{"compound": "paracostibite cobalt antimony sulfide", "system": "p-type carriers", "method": "r2SCAN + spin-orbit coupling", "remark": "The undoped crystal's own electrons and holes change the coefficient by 10 μV/K or more up to 10¹⁹ per cm³ at 600 K and up to 10²⁰ at 900 K, and the second set's often at heavier doping and lower temperature too. Those values, of which some even have their sign reversed, hang on the gap, and on giving electrons and holes the same relaxation time. r2SCAN usually makes a gap too narrow. HSE06 gives these bands a gap of 1.32 eV", "Seebeck coefficient at 900 K (doping 1e+18 per cm³) [μV/K]": -32, "Seebeck coefficient at 900 K (doping 1e+19 per cm³) [μV/K]": 119, "Seebeck coefficient at 900 K (doping 1e+20 per cm³) [μV/K]": 360, "Seebeck coefficient at 900 K (doping 1e+21 per cm³) [μV/K]": 189}
{"compound": "B2AsP", "space_group": "I-42d, tetragonal", "system": "n-type conduction", "method": "r2SCAN + spin-orbit coupling", "Seebeck coefficient at 900 K (doping 1e+18 per cm³) [μV/K]": -662, "Seebeck coefficient at 900 K (doping 1e+19 per cm³) [μV/K]": -465, "Seebeck coefficient at 900 K (doping 1e+20 per cm³) [μV/K]": -273, "Seebeck coefficient at 900 K (doping 1e+21 per cm³) [μV/K]": -115}
{"compound": "AlGaMgTe3Se", "space_group": "P1, triclinic", "system": "n-type conduction", "method": "HSE06 + spin-orbit coupling", "Seebeck coefficient at 900 K (doping 1e+18 per cm³) [μV/K]": -581, "Seebeck coefficient at 900 K (doping 1e+19 per cm³) [μV/K]": -386, "Seebeck coefficient at 900 K (doping 1e+20 per cm³) [μV/K]": -208, "Seebeck coefficient at 900 K (doping 1e+21 per cm³) [μV/K]": -87}
{"compound": "beta-BaZrP2O8", "system": "p-type carriers", "method": "HSE06 + spin-orbit coupling", "remark": "The holes are so heavy that they may hop rather than move in bands, which the calculation assumes", "Seebeck coefficient at 900 K (doping 1e+18 per cm³) [μV/K]": 894, "Seebeck coefficient at 900 K (doping 1e+19 per cm³) [μV/K]": 696, "Seebeck coefficient at 900 K (doping 1e+20 per cm³) [μV/K]": 497, "Seebeck coefficient at 900 K (doping 1e+21 per cm³) [μV/K]": 299}
{"compound": "Ga2GeTe", "space_group": "I-42d", "system": "electrons", "method": "HSE06 + spin-orbit coupling", "Seebeck coefficient at 900 K (doping 1e+18 per cm³) [μV/K]": -583, "Seebeck coefficient at 900 K (doping 1e+19 per cm³) [μV/K]": -393, "Seebeck coefficient at 900 K (doping 1e+20 per cm³) [μV/K]": -223, "Seebeck coefficient at 900 K (doping 1e+21 per cm³) [μV/K]": -103}
{"compound": "NbCu2KS4", "space_group": "Ama2, orthorhombic", "system": "p-type carriers", "method": "r2SCAN + spin-orbit coupling", "Seebeck coefficient at 900 K (doping 1e+18 per cm³) [μV/K]": 775, "Seebeck coefficient at 900 K (doping 1e+19 per cm³) [μV/K]": 576, "Seebeck coefficient at 900 K (doping 1e+20 per cm³) [μV/K]": 378, "Seebeck coefficient at 900 K (doping 1e+21 per cm³) [μV/K]": 183}
{"compound": "half-Heusler IrTiSb", "space_group": "F-43m, cubic", "system": "p-type carriers", "method": "r2SCAN + spin-orbit coupling", "remark": "The undoped crystal's own electrons and holes change the coefficient by 10 μV/K or more up to 10¹⁹ per cm³ at 900 K, and the second set's often at heavier doping and lower temperature too. Those values hang on the gap, and on giving electrons and holes the same relaxation time. HSE06 gives these bands a gap of 1.59 eV", "Seebeck coefficient at 900 K (doping 1e+18 per cm³) [μV/K]": 284, "Seebeck coefficient at 900 K (doping 1e+19 per cm³) [μV/K]": 534, "Seebeck coefficient at 900 K (doping 1e+20 per cm³) [μV/K]": 354, "Seebeck coefficient at 900 K (doping 1e+21 per cm³) [μV/K]": 184}
{"compound": "PbO (lead monoxide)", "space_group": "Pnma, orthorhombic", "system": "p-type carriers", "method": "HSE06 + spin-orbit coupling", "Seebeck coefficient at 900 K (doping 1e+18 per cm³) [μV/K]": 762, "Seebeck coefficient at 900 K (doping 1e+19 per cm³) [μV/K]": 564, "Seebeck coefficient at 900 K (doping 1e+20 per cm³) [μV/K]": 369, "Seebeck coefficient at 900 K (doping 1e+21 per cm³) [μV/K]": 197}